rev-vdW-DF2 gives SiH3CH3 adsorbed on Ni-terminated δ-Ni2Si(100) (axes b < a < c) (remark: this method missed its lab check) an adsorption energy (negative if bound) of -1.80 eV and a formation energy (against CH4(g), SiH4(g) and H2(g)) of -1.55 eV. r2SCAN molecular dynamics predicts that one impact of a neutral 5 eV H atom on clean W(110) surface (incident along the normal, aimed at a point 0.1 Å from the highest W atom, on a line that passes 0.10 Å from W at the top and 1.48 Å from W 2.1 Å below the top, slab at 0 K) (remark: one trajectory, not a mean; leaves out the loss to the electrons, which may be larger) has a greatest depth of the H (below the host's highest atom, negative above it) of -1.09 Å, a closest approach of the projectile to any W atom of 1.09 Å and a greatest recoil energy of any of the slab's W atoms of 0.11 eV. B2GP-PLYP-D3(BJ)//ωB97X-D3(BJ) predicts that formation of rearranged CF3CH2⁺ from CF3CH2CH3 by electron impact in the gas phase (other products: CH3 + 2e⁻) (parent molecule: 1,1,1-trifluoropropane) (remark: this method's mean absolute error is over its lab check's limit) has a thermochemical threshold energy at 0 K of 12.86 eV. r2SCAN+rVV10 gives an inhibitor layer of chlorotrimethylsilane (bound by SiMe3Cl → SiC3H9* + Cl*) on clean Cu(111) surface (1.48 nm² cell) (remark: this method missed its lab check on layers' densities and losses; this layer may not form) a reaction energy per added molecule (from 0 to 0.7 per nm²) of -1.02 eV, a reaction energy per added molecule (from 0.7 to 1.3 per nm²) of -1.11 eV, a reaction energy per added molecule (from 1.3 to 2 per nm²) of -1.22 eV and a reaction energy per added molecule (from 2 to 2.7 per nm²) of 0.89 eV.